CF<sub>2</sub>_ads on rhodium (100); r²SCAN+rVV10//rev-vdW-DF2 (remark: the same calculation in rev-vdW-DF2 missed its lab check); reaction energy to form it from the gases HF, CH<sub>4</sub> and H<sub>2</sub>: 1.63 eV
V_O near the a-SiO<sub>2</sub>/β-Ga<sub>2</sub>O<sub>3</sub>(-201) interface, 5.1 Å into the amorphous SiO2 from interface 1, total charge 0, reaction: Si-Si + HF → Si-F + H-Si; r2SCAN (remark: one path at one site in one model; an end point may not be fully relaxed; only H's modes are counted; not checked against measurements); vibrational zero-point term in the forward activation barrier for ¹H: -0.151 eV; ZPE correction to E<sub>a</sub>,fwd with D in place of H: -0.107 eV; ΔE<sub>ZPE</sub>,rev (H): -0.125 eV; ZPE correction to the reverse activation energy (D): -0.088 eV; ΔE<sub>ZPE</sub> (reaction, H): -0.026 eV; change in reaction energy due to zero-point energy, deuterated: -0.018 eV
ScAl7N8 (Cm), interstitial Li, an ordered alloy; HSE06 (remark: a lower state may be missing; a further charge may be stable; this method missed its lab check); highest stable charge state: 1 e; lowest stable net charge: 0.00 e
α-cristobalite SiO2(101) with 4.9 single silanols per nm², reaction O-Cu(hfac)* + H2O → O-Cu(OH)* + Hhfac (co-reactant's ligand exchange; following O-H* + Cu(hfac)2 → O-Cu(hfac)* + Hhfac; the grafted Cu is bonded to one O of the surface), 1.63 nm² cell; transition-state theory on HSE06-D3(BJ)//r²SCAN+rVV10 (remark: r2SCAN+rVV10 missed its lab check on barriers; a higher saddle may lie on the way; the products lie above the transition state); base-10 logarithm of the per-site rate (s⁻¹, per free site) of barrier crossing from the gas at 1 Torr and 200 °C: -1.9; base-10 logarithm of the per-site rate (s⁻¹, per free site) of barrier crossing from the gas at 1 Torr and 300 °C: -1.3; base-10 logarithm of the per-site rate (s⁻¹, per free site) of barrier crossing from the gas at 1 Torr and 400 °C: -0.8; log10 of the rate constant in s⁻¹ from the adsorbed state at 100 °C: -3.8; log10 of the rate constant in s⁻¹ from the adsorbed state at 200 °C: -0.3; log10 of the rate constant in s⁻¹ from the adsorbed state at 300 °C: 2.0
amorphous oxide with a metal composition of In:Ga:Zn = 1:3:6, Ga atom (with a share of the trapped electrons; neighbours O at 1.86, 1.91 and 1.93 Å; nearest metal Ga at 2.43 Å; 2.82 Å from the defect) at an O vacancy holding one H (charge -1; as H on metal; the missing O was bonded to 1 Ga and 3 Zn; nearest metals Zn at 1.9 Å, Zn at 2.0 Å, Ga at 2.1 Å, Zn at 2.7 Å and Ga at 2.8 Å); r2SCAN (remark: a learned potential made the glass; metals trap two of the electrons, and in HSE06 such forms are almost never as stable as charge +1); change in atomic-sphere s occupancy Δn<sub>s</sub> (same atom, with the defect minus without): 0.10
Si0.5Ge0.5(100)-(2×1), with one Cl on each dimer atom, etch step (*Si)2GeCl2 + HCl(g) → (*Si)GeCl3 + *SiH (HCl breaking the Ge-Si back bond; once the site has reacted with 1 HCl), at the Ge that starts bonded to Cl at 2.17, Cl at 2.19, Si at 2.41 and Si at 2.43 Å, whose 2.43 Å bond breaks, 1.22 nm² cell; HSE06-D3(BJ)//r²SCAN+rVV10 with a CCSD(T) cluster correction (remark: not checked against measurements; includes the strain of a crowded layer; one random arrangement of the alloy); energy change on adsorption of the intact reactant (negative if bound): -0.18 eV; E<sub>rxn</sub> (product minus isolated reactants): -0.29 eV
hexagonal TaN (P-62m), Si-on-Ta substitution (SiTa), most favorable crystallographically distinct site, rich conditions limited only by the pure elements or spontaneous vacancies, no other intermetallics or compounds included; PBEsol on r²SCAN geometries (remark: not checked against measurements; may not be converged with the cell's size); solution energy of Si under Ta-rich conditions, relative to bulk Si: 2.54 eV; solution energy of Si under N-rich conditions, relative to bulk Si: -0.14 eV
pristine TiN(100), Br atom (bonded to Ti, and to Ti of the surface; one of 4 alike) of intact adsorbed TiBr4, areal coverage of 0.86 per square nanometer; RPBE ΔSCF on r²SCAN+rVV10 geometries (remark: its lab check passed, but had no case like this); Br 3d5/2 core-level binding energy (CLBE, Fermi-level reference, aligned to one measured peak): 69.45 eV
Si vacancy near the interface of nitridated SiO<sub>2</sub> with the polar faces of 4H-SiC, 3.2 Å into the 4H-SiC from interface 1, the Si face, (0001), of 4H-SiC against nitrided SiO2, at a site bonded to 4 C; r2SCAN (remark: one site in one model; one charge is only metastable; the same calculation in HSE06 missed its lab check); -3/-4 CTL referenced to the 4H-SiC VBM: 2.88 eV
InGaZnO<sub>4</sub> (amorphous, low density, 5.53 g/cm³), O atom (neighbours Ga at 1.80 Å (which has 4 O), Ga at 1.83 Å (4 O), In at 2.17 Å (6 O)), pristine, quenched model 7, 1 eV broadening, energies calibrated against the measured ZnO peak; LAK with a full core hole on r²SCAN geometries (remark: such values missed their lab check; a learned potential made the glass); rising-edge energy at 0.25 Mb in the O K-edge absorption spectrum: 532.59 eV; O K-edge XAS centroid (528–548 eV): 538.90 eV; photon energy at the only peak of the oxygen K-edge X-ray absorption spectrum: 537.0 eV
amorphous oxide with a metal composition of In:Ga:Zn = 3:1:1, In atom (neighbours O at 2.00, 2.03, 2.05 and 2.12 Å; nearest metal Ga at 3.13 Å; 2.39 Å from the defect) at an O vacancy (charge +2; the missing O was bonded to 3 In and 1 Zn; nearest metals Zn at 2.1 Å, In at 2.3 Å, In at 2.4 Å, In at 2.6 Å and Ga at 3.8 Å); LAK ΔSCF on r²SCAN geometries (remark: not checked against measurements; a learned potential made the glass; without the cell's charged background, about 0.2 eV higher per unit of positive charge); In 3d core-level shift (CLS) from the mean In binding energy in the pristine film: 0.84 eV
single Mg adatom on the Au(100) surface; r²SCAN+rVV10; ΔE<sub>ex</sub> (exchange with a surface atom): -0.162 eV
otherwise clean GaSb(110) surface, reaction AsH3(g) + Cl* → AsH2* + HCl(g) (exchange with a surface group; the molecule's H atom bonds to the surface group's Cl atom, and the rest of the molecule stays on the surface) at a surface Ga atom, H bonded to a neighbouring Sb, A = 1.58 nm² per cell; transition-state theory on r²SCAN+rVV10 (remark: not checked against measurements; the products lie above the transition state); base-10 logarithm of the per-site rate (s⁻¹, per free site) of barrier crossing from the gas at 1 Torr and 400 °C: 2.3; base-10 logarithm of the per-site rate (s⁻¹, per free site) of barrier crossing from the gas at 1 Torr and 550 °C: 2.5; base-10 logarithm of the per-site rate (s⁻¹, per free site) of barrier crossing from the gas at 1 Torr and 700 °C: 2.7; log10 of the rate constant in s⁻¹ from the adsorbed state at 400 °C: 7.2; log10 of the rate constant in s⁻¹ from the adsorbed state at 550 °C: 8.4; log10 of the rate constant in s⁻¹ from the adsorbed state at 700 °C: 9.2
baddeleyite (ZrO<sub>2</sub>), defect pair of a N-on-O substitution and an Al-on-Zr substitution (NO–AlZr), charge +3, at a 3-fold site of O, C1 symmetry, local vibrational mode: the highest of 2, mainly a stretch of O-N; RPBE at r²SCAN's lattice (remark: its lab check passed, but had no case like this); harmonic vibrational frequency (72-site supercell, single k-point): 1217 cm⁻¹
cubic NiSi<sub>2</sub> (Fm-3m), O interstitial defect (O<sub>i</sub>), lowest-energy site, O coordinated by 2 Si and 1 Ni, relative to gas-phase O<sub>2</sub>; RPBE on rescaled r²SCAN geometries (remark: not checked against measurements); energy of solution ΔE<sub>sol</sub> (ZPE not included): -0.66 eV; solution energy including r2SCAN zero-point energy: -0.61 eV
aqueous complexation of [Y(C<sub>2</sub>O<sub>4</sub>)(H<sub>2</sub>O)<sub>7</sub>]⁺ by C<sub>2</sub>O<sub>4</sub>²⁻ yielding [Y(C<sub>2</sub>O<sub>4</sub>)<sub>2</sub>(H<sub>2</sub>O)<sub>4</sub>]⁻ + 3 H<sub>2</sub>O, ligand, in any protonation state: oxalate; ωB97M-V/C-PCM//B3LYP-D4 with no outer waters (remark: the same calculation in ωB97M-V/SMD missed its lab check); log K for binding at 25 °C: 21.4
InP, defect pair of a vacancy on the P sublattice and a C-on-P substitution (VP–CP), charge +1, spin 1/2, about Cs symmetry, nucleus: In with 4 P at 2.55 to 2.60 Å, 8.4 Å from the atom with the most spin, mean of 2 alike; HSE06 (remark: this charge is never the stable one; rough, as it's sensitive to the k-mesh; the isotropic part lacks core polarization); isotropic hyperfine coupling constant a<sub>iso</sub> for ¹¹⁵In: 32.9 MHz; b(¹¹⁵In) (A∥ = a + 2b): 1.65 MHz
non-crystalline In-Ga oxide of metal composition In:Ga = 1:2, O atom (bonded to 1 In and 2 Ga; 3.10 Å from the defect) (the higher in coupling of 2 such) at an O vacancy (charge 0; the missing O was bonded to 2 In and 1 Ga; nearest metals Ga at 1.4 Å, In at 2.1 Å, In at 2.5 Å, Ga at 2.9 Å and Ga at 3.3 Å); HSE06 on r²SCAN geometries (remark: such values missed their lab check; a learned potential made the glass); electric quadrupole coupling constant C_Q of the O-17 nucleus: 4.45 MHz
phosphorus on the indium site near the Al<sub>2</sub>O<sub>3</sub>/InP(001) interface (In-terminated InP), distance into InP from interface 1 of 0.9 Å, interface 1 being the upper (001) face of InP with cation termination, against Al<sub>2</sub>O<sub>3</sub>, neighbours 2 O + 2 P; r2SCAN (remark: one site in one model; a metastable level in HSE06; includes a wider rearrangement of the stack; a charge may be bound only by the small cell; the same calculation in HSE06 missed its lab check); E<sub>t</sub> − E<sub>v</sub> (+1/0), InP: 0.53 eV
transition state of the gas-phase protolysis ScCp2Cl + HI → ScCpClI + CpH, on the S = 0 spin surface; ωB97X-D3(BJ); absolute frequency of the imaginary mode: 732 cm⁻¹; Hirshfeld charge of the first reactant fragment: -0.04 e
diamond (Fd-3m) with 1.56% of the C atoms replaced by Sn (2.8×10²¹ cm⁻³), without spin-orbit coupling, periodic arrangement of neutral dopant atoms, undoped bulk r2SCAN cell dimensions; TASK on r²SCAN geometries (remark: not checked against measurements); dopant-induced energy shift of the lowest-lying state split from the valence-band edge: -1.223 eV; Bloch spectral weight of the lowest level of the split VBM: 27 %; E<sub>v</sub>(doped) − E<sub>v</sub>(undoped) for the second-lowest sublevel of the split edge: 0.524 eV; spectral weight (SW) of the second lowest of the levels split from the top of the valence band: 69 %
amorphous oxide with a metal composition of In:Ga:Zn = 1:3:2, In atom (bonded to 6 O; 3.98 Å from the defect) at interstitial H (charge -1; as H on metal; nearest metals Zn at 1.7 Å, Zn at 1.7 Å, Ga at 2.6 Å, Ga at 3.0 Å and Zn at 3.6 Å); r2SCAN (remark: not checked against measurements; a learned potential made the glass; usually not the lowest form at this charge; without the cell's charged background, about 0.2 eV higher per unit of positive charge; with the core hole its sign may differ); initial-state indium 1s core-electron binding energy minus its mean value in the film without defects: -0.15 eV; In 1s binding energy shift in the initial-state approximation, relative to the same atom without the defect: 0.08 eV
GaN (P63mc) with Cl on 1.39% of the N sites (6.1×10²⁰ cm⁻³), periodic array of neutral dopants, at the undoped r2SCAN lattice, no spin-orbit coupling; r2SCAN (remark: not checked against measurements); electron Fermi energy (E<sub>F</sub> − E<sub>c</sub>) with the donors replaced by host atoms and their electrons compensated by jellium: 1.343 eV
clean Mo(110) surface after addition of 7.2 N/nm², recoil ejection of MoN from the surface, MoN kicked as a unit along the outward surface normal, shared ligands included, 10 Mo-Mo, 1 Mo-N and 2 N-Mo surface bonds, Mo 1.01 Å below the topmost atom, 0.84 nm² supercell, T = 0 K, one 16.71 eV recoil trajectory, fragment taken as the kicked atoms with whatever ligands clung to them, less any lost; r²SCAN molecular dynamics; sphere-integrated spin magnetization of the escaping fragment at 92.17 fs: 3.83 Bohr magnetons; sphere-integrated spin magnetization of the escaping fragment at 111.72 fs: 4.09 Bohr magnetons; sphere-integrated spin magnetization of the escaping fragment at 132.5 fs: 4.48 Bohr magnetons; sphere-integrated spin magnetization of the escaping fragment at 151.83 fs: 3.95 Bohr magnetons